Compound	Functional	Remark	Result	experimental value
LaCu2(10-11) (P6/mmm) contact on SrTiO3(100) (Pm-3m)	r2SCAN+rVV10 with HSE06 band edges	this method failed a lab check: a barrier's change between two metals on one substrate	n-type SBH 0.126 eV; p-type SBH 3.21 eV	-
Mo5Ge3(101) (I4/mcm) contact on Ta2O5(100) (C2/c)	r2SCAN+rVV10 with HSE06 band edges	this method failed a lab check: a barrier's change between two metals on one substrate	n-type SBH 0.730 eV; p-type SBH 3.96 eV	-
Ag(110) (Fm-3m) contact on CdS(110) (F-43m)	r2SCAN+rVV10 with HSE06 band edges	this method failed a lab check: a barrier's change between two metals on one substrate	n-type SBH 0.550 eV; p-type SBH 1.56 eV	Ag on CdS: Schottky barrier for electrons = 0.56 eV (300 K, n-type)
Pt(111) (Fm-3m) contact on SiC2N4(111) (Pn-3m)	r2SCAN+rVV10 with HSE06 band edges	this method failed a lab check: a barrier's change between two metals on one substrate	n-type SBH 3.42 eV; p-type SBH 2.14 eV	-
Fm-3m Yb(100) on Fm-3m BaO(100)	r2SCAN+rVV10 with HSE06 band edges	this method failed a lab check: a barrier's change between two metals on one substrate	n-type SBH 0.0308 eV; p-type SBH 3.20 eV	-
MoO2(010) (P21/c) contact on Al2O3(0001) (R-3c)	r2SCAN+rVV10 with HSE06 band edges	this method failed a lab check: a barrier's change between two metals on one substrate	n-type SBH 6.60 eV; p-type SBH 1.59 eV	-
Nb(110) (Im-3m) contact on BaSrTi2O6(100) (I4mm) [perovskite (110)]	r2SCAN+rVV10 with HSE06 band edges	this method failed a lab check: a barrier's change between two metals on one substrate	n-type SBH 0.0731 eV; p-type SBH 3.23 eV	-
Cu(001)/rutile-type ZnF2(110) interface	r2SCAN+rVV10 with HSE06 band edges	-	n-type SBH 1.40 eV	-
P21/c MoO2(010) on Fm-3m ZrO2(111), fit 2	r2SCAN+rVV10 with HSE06 band edges	this method failed a lab check: a barrier's change between two metals on one substrate	n-type SBH 1.79 eV; p-type SBH 3.20 eV	-
Cu(111) (Fm-3m) contact on RbLaO2(0001) (R-3m)	r2SCAN+rVV10 with HSE06 band edges	this method failed a lab check: a barrier's change between two metals on one substrate	n-type SBH 4.05 eV; p-type SBH 0.692 eV	-
P63/mmc PtSb(10-11) on P63/mmc YCuO2(10-10)	r2SCAN+rVV10 with HSE06 band edges	this method failed a lab check: a barrier's change between two metals on one substrate	n-type SBH 2.29 eV; p-type SBH 1.64 eV	-
Co(0001) contact to single-layer GaSe	r2SCAN+rVV10 with HSE06 band edges	this method failed a lab check: a barrier's change between two contacts, against spectra	n-type SBH 0.713 eV; p-type SBH 2.28 eV	-
ZrSi2(010) (Cmcm) contact on AgAlSe2(103) (I-42d)	r2SCAN+rVV10 with HSE06 band edges	this method failed a lab check: a barrier's change between two metals on one substrate	n-type SBH 0.717 eV; p-type SBH 1.60 eV	-
Pnma Co2Si(101) on Ia-3 Y2O3(110)	r2SCAN+rVV10 with HSE06 band edges	this method failed a lab check: a barrier's change between two metals on one substrate	n-type SBH 1.97 eV; p-type SBH 3.71 eV	-
ZrN(100) (Fm-3m) contact on CaSO4(010) (Cmcm)	r2SCAN+rVV10 with HSE06 band edges	this method failed a lab check: a barrier's change between two metals on one substrate	n-type SBH 1.71 eV; p-type SBH 6.50 eV	-
Cu(111)/rutile-type MgF2(110) interface	r2SCAN+rVV10 with HSE06 band edges	-	n-type SBH 3.00 eV	-
TiC(100) (Fm-3m) contact on LuNiSb(100) (F-43m)	r2SCAN+rVV10 with HSE06 band edges	this method failed a lab check: a barrier's change between two metals on one substrate	n-type SBH 0.308 eV; p-type SBH 0.0361 eV	-
P63/mmc MnAs(10-10) on F-43m GaAs(100)	r2SCAN+rVV10 with HSE06 band edges	this method failed a lab check: a barrier's change between two metals on one substrate	n-type SBH 0.990 eV; p-type SBH 0.316 eV	-
W5Si3(100) (I4/mcm) contact on MgSiN2(100) (Pna21), lattice match 2	r2SCAN+rVV10 with HSE06 band edges	this method failed a lab check: a barrier's change between two metals on one substrate	n-type SBH 2.99 eV; p-type SBH 2.59 eV	-
P42/mnm TaO2(100) on Fm-3m Ar(111)	r2SCAN+rVV10 with HSE06 band edges	this method failed a lab check: a barrier's change between two metals on one substrate	n-type SBH 3.95 eV; p-type SBH 6.46 eV	-
Au(111) (Fm-3m) contact on SiO2(101) (I-42d)	r2SCAN+rVV10 with HSE06 band edges	this method failed a lab check: a barrier's change between two metals on one substrate	n-type SBH 3.95 eV; p-type SBH 3.88 eV	Au on SiO2 (amorphous): Schottky barrier for electrons = 4.1 eV (film, metal Fermi level to oxide conduction band edge)
Ho(0001) (P63/mmc) contact on CaGe2O5(10-1) (P-1), lattice match 2	r2SCAN+rVV10 with HSE06 band edges	this method failed a lab check: a barrier's change between two metals on one substrate; 4f levels left out	n-type SBH 0.875 eV; p-type SBH 3.80 eV	-
Ta/GaAs(100) Schottky contact	r2SCAN with HSE06 band edges	this method failed a lab check: a barrier's change between two contacts on one III–V crystal; this method failed a lab check: a barrier's change between two nitrides or other such compounds on Si or Ge	n-type SBH 0.662 eV; p-type SBH 0.563 eV	Ta on GaAs: Schottky barrier for electrons = 0.85 eV (300 K)
ScAs(100) (Fm-3m) contact on BiFeO3(11-20) (R3c)	r2SCAN+rVV10 with HSE06 band edges	this method failed a lab check: a barrier's change between two metals on one substrate	n-type SBH 1.08 eV; p-type SBH 2.30 eV	-
Fm-3m ZrC(100) on P-3m1 BaMg2Sb2(10-11)	r2SCAN+rVV10 with HSE06 band edges	this method failed a lab check: a barrier's change between two metals on one substrate	n-type SBH 0.289 eV; p-type SBH 0.877 eV	-
Ir(111)/fluorite-type CdF2(111) interface	r2SCAN+rVV10 with HSE06 band edges	-	n-type SBH 0.911 eV	-
I41md NbP(101) on P21/c As2Se3(010)	r2SCAN+rVV10 with HSE06 band edges	this method failed a lab check: a barrier's change between two metals on one substrate	n-type SBH 1.16 eV; p-type SBH 0.803 eV	-
ScPt3(110) (Pm-3m) contact on PbTi3O7(100) (P21/m)	r2SCAN+rVV10 with HSE06 band edges	this method failed a lab check: a barrier's change between two metals on one substrate	n-type SBH 0.497 eV; p-type SBH 2.79 eV	-
Zn(0001)/HfO2(210) (polar orthorhombic hafnia type) interface	r2SCAN+rVV10 with HSE06 band edges	-	n-type SBH 2.39 eV	-
NiB(010) (Cmcm) contact on Sr3Sn2O7(100) (Cmcm)	r2SCAN+rVV10 with HSE06 band edges	this method failed a lab check: a barrier's change between two metals on one substrate	n-type SBH 1.43 eV; p-type SBH 2.70 eV	-
Fm-3m Rh(110) on Pnma YF3(111)	r2SCAN+rVV10 with HSE06 band edges	this method failed a lab check: a barrier's change between two metals on one substrate	n-type SBH 4.06 eV; p-type SBH 6.25 eV	-
Cmcm TiSi2(010) on P-3m1 BaMg2Bi2(0001)	r2SCAN+rVV10 with HSE06 band edges	this method failed a lab check: a barrier's change between two metals on one substrate	n-type SBH 0.390 eV	-